crystal, symmetry, system, method, remark, result
RbKNaSb, F-43m, "Sn substituting for Sb, 1 in 8", LDA, doubtful: it includes the strain energy of another functional's geometry, substitution energy 1.70 eV
Ti2ZrMoSe6S2, C2, -, r2SCAN+rVV10, -, mean distance from Se to its 3 nearest neighbours 2.588 Å; mean distance from S to its 3 nearest neighbours 2.475 Å
IrSr3O6, "P21/c, No. 14", "neutral O vacancy (site 3 of 3), 40 atoms/cell", PBEsol, not the ground state, net spin moment of the cell 10 μB; largest spin moment on one atom 1.230 μB
Cu2AgMg, "I4/mmm, No. 139", -, LDA, -, calculated band gap 0.00 eV
NbSc2Ba3O9, "P-3m1, No. 164", "neutral Nb-on-Sc antisite defect, supercell size: 30 atoms, reference: pure elements", HSE06, doubtful: it includes the strain energy of another functional's geometry, defect formation energy -4.62 eV
AlCuAg2, "P2/m, No. 10", "neutral C interstitial defect, supercell size: 32 atoms, reference: pure elements", MS-B86bl, doubtful: it includes the strain energy of another functional's geometry, defect formation energy 2.61 eV
MoNbS2Se2, "Imm2, No. 44", "neutral Se vacancy (next to 3 Mo), 24 atoms/cell", r2SCAN+rVV10, -, mean outward shift of the defect site's first shell of neighbours -0.026 Å; largest shift of a host atom 0.063 Å
AlGa4CuTe8, "P-42m, No. 111", "neutral Te interstitial, supercell size: 28 atoms, reference: pure elements", LDA, doubtful: it includes the strain energy of another functional's geometry, defect formation energy 1.82 eV